Calculated properties

K₃BP₂ (C2/c, monoclinic) by HISS => calculated largest Eg near the Fermi energy 2.595 eV, calculated E_gap (HOMO-LUMO) 2.595 eV
Hf2Zr2NbN5 (C2), Na substituting for Zr (site 1 of 2), 1 in 6 by PET-OMat-S (machine-learned potential) => substitution energy 1.79 eV
In3GaP4 (I-42m), (100) surface, 8.7 Å film by HSE06 => ⟨dNN⟩ 2.459 Å, vertical distance between the film's topmost and bottommost nuclei 8.491 Å, closest atom–atom distance 2.261 Å
Ca₂CdAsSb (Cmc2₁, orthorhombic), (100) surface plane, 8.8 Å thick film by WC => electron affinity (EA) 2.71 eV
Fe₂NiTe₂ (Ibam, orthorhombic), 2D slab, thickness 1 layer by LDA => work function 4.32 eV
Mg2Cd3Se2Te3 (Imm2), (010) surface, 6.7 Å film by LDA => electron affinity (EA) 4.05 eV
Hf₂ZnC (R3̄m, rhombohedral) by r2SCAN-L (remark: doubtful: it includes the strain energy of another functional's geometry) => formation energy -0.66 eV per atom
Li₂IrSi₃ (P6₃/mmc, hexagonal) by r2SCAN+SOC (remark: doubtful: it includes the strain energy of another functional's geometry) => formation energy -0.51 eV per atom